Computed values

crystal & symmetry & method & remark & net magnetic moment [μB per atom] \\
\hline
tetragonal MnAlB₄ & I-4m2, #119 & DFT-r2SCAN & - & 0.42 \\
hexagonal Ti₂GeN & P6₃/mmc, #194 & DFT-r2SCAN & - & 0.00 \\
monoclinic CuSnO₃ & P2₁, #4 & r2SCAN+rVV10 & - & 0.00 \\
orthorhombic ZnMn₂SiS₅ & Cmm2, #35 & DFT-r2SCAN & - & 0.00 \\
TaRh6Sb & Fm-3m & DFT-r2SCAN & - & 0.00 \\
BaMg2In2N4 & P42/n & DFT-r2SCAN & - & 0.00 \\
rhombohedral K₂Ca₂NClF₂ & R-3m, #166 & DFT-r2SCAN & - & 0.00 \\
triclinic Ni₃VO₅ & P-1, #2 & r2SCAN+U & - & 0.11 \\
monoclinic Tm₄ScOsTe₄ & Cm, #8 & r2SCAN+rVV10 & 4f moments left out & 0.10 \\
hexagonal BiTi₂O₆ & P-62m, #189 & r2SCAN+rVV10 & - & 0.10 \\
tetragonal TiSi₃ & P4/nmm, #129 & DFT-r2SCAN & - & 0.00 \\
monoclinic CO₂ & C2, #5 & optB86b-vdW & - & 0.00 \\
orthorhombic Ba₂Al₂Se₅ & Aea2, #41 & DFT-r2SCAN & - & 0.00 \\
CoPd2ZrO6 & Imma & r2SCAN+U & the magnetic order is undecided & 0.11 \\
sigma-Ni2P2O7 & P21/c & r2SCAN+U & - & 0.00 \\
monoclinic Sr₂MnOS₃ & P2, #3 & DFT-r2SCAN & - & 0.00 \\